First-principles data

Calculations on the reaction Mo(C6H6)2* → Mo(C6H6)* + C6H6* on Mo(110) precovered with 4.6 O per nm² (1.75 nm² cell) with rev-vdW-DF2 (remark: this method missed its lab check on clean surfaces' barriers; the path may rise further; any barrier to entering the layer is left out; only an estimate, as no saddle converged) yield an energy of the activated complex relative to the reactant in the gas phase of -1.07 eV.